Fe<sub>2</sub>LaSi (R-3m); DFT (PBEsol); calculated band gap 0.0 eV
SrPt5 (P6/mmm); r2SCAN meta-GGA; calculated band gap 0.0 eV
PdPtSe<sub>4</sub> (C2/m), +0.75% isotropic strain within the (100) plane; HISS; calculated band gap 0.0 eV
AcHNaSb (P-6m2), uniaxial strain ε = +2% along [0001]; DSH+SOC; calculated band gap 1.5 eV
MgRb<sub>2</sub>Sb<sub>2</sub>Sr (P-4m2), using the Rb<sub>2</sub>CaMgSb<sub>2</sub> cell parameters; r2SCANh; calculated band gap 2.0 eV
Cd<sub>2</sub>PbS<sub>2</sub>Te (Imm2); HISS; calculated band gap 1.7 eV
Mg<sub>2</sub>PtZn (P4/mmm); HSE06 hybrid DFT; calculated band gap 0.0 eV
Hf<sub>2</sub>S<sub>6</sub>Ti (R-3); r2SCAN+rVV10; calculated band gap 0.8 eV
CaIn<sub>2</sub>OS<sub>3</sub> (Cm); HSE06 hybrid DFT; calculated band gap 2.6 eV
AlO (Immm); r2SCAN+D3(BJ)-ATM; calculated band gap 2.1 eV
IO2F (Cc), +3% biaxial strain in the (010) plane, other dimensions held; HSE06+D3(BJ) (remark: doubtful: it relaxed to a cell whose proportions differ from the given one's by over 8%); calculated band gap 4.4 eV
RbSe<sub>4</sub>TeTl (Cm); HSE06 hybrid DFT; calculated band gap 1.4 eV
TaPd2P2 (P-3m1), on the lattice of ZrPd2P2; HSEsol; calculated band gap 0.0 eV
In4Al3Sb6As (R3m); HSE12; calculated band gap 0.4 eV
Y2GeO5 (Cmc21), +2% biaxial strain in the (001) plane, other dimensions held; DFT (PBEsol); calculated band gap 2.3 eV
BiIn<sub>2</sub>O<sub>6</sub>Sb (Pmn2<sub>1</sub>), uniaxial strain ε = -1% along [001]; HSE06 hybrid DFT; calculated band gap 3.2 eV
Hg<sub>4</sub>MgSeTe<sub>4</sub> (Imm2); HISS; calculated band gap 0.7 eV
A15 Ta3Au (Pm-3n), +1% uniaxial strain along [001], other dimensions held; LAK; calculated band gap 0.0 eV [measured: unstrained Ta3Au (A15, Pm-3n): band gap = 0 eV (a metal, no gap)]
AgAuCa<sub>2</sub>Te<sub>6</sub>Y<sub>2</sub> (Amm2), +1% isotropic strain within the (001) plane; HSEsol; calculated band gap 1.3 eV
Cu<sub>2</sub>HfMn<sub>2</sub>Zn (Imm2); HSE06 hybrid DFT; calculated band gap 0.0 eV
BaNi<sub>3</sub>Zn<sub>2</sub> (P6/mmm); r2SCAN meta-GGA; calculated band gap 0.0 eV
VZn3 (Fmmm); BLYP; calculated band gap 0.0 eV
BeSe2 (C2/m); DFT-LDA; calculated band gap 0.0 eV
Ag<sub>2</sub>CaS<sub>2</sub> (I4<sub>1</sub>/amd); HSE06 hybrid DFT; calculated band gap 2.7 eV
GeSi<sub>4</sub>Sn<sub>5</sub> (Imm2); HISS; calculated band gap 1.1 eV
SSn<sub>6</sub>Te<sub>5</sub> (P-3m1), at 4 GPa; DFT (PBEsol); calculated band gap 0.0 eV
CaIn<sub>3</sub> (Pm-3m); HSE06 hybrid DFT; calculated band gap 0.0 eV
HgMg<sub>3</sub>S<sub>3</sub>Se (R3m); PBEsol+D3(BJ); calculated band gap 1.1 eV
Ta<sub>3</sub>W<sub>2</sub>Zr (P4/mmm), using the Ta<sub>3</sub>NbW<sub>2</sub> cell parameters; r2SCAN+SOC; calculated band gap 0.0 eV
MgNSc<sub>2</sub> (R-3m); HSE12s; calculated band gap 0.0 eV
Ca<sub>6</sub>HfS<sub>8</sub> (Fm-3m); r2SCAN meta-GGA; calculated band gap 2.7 eV
Al6As5N (P31m); r2SCAN+rVV10; calculated band gap 1.3 eV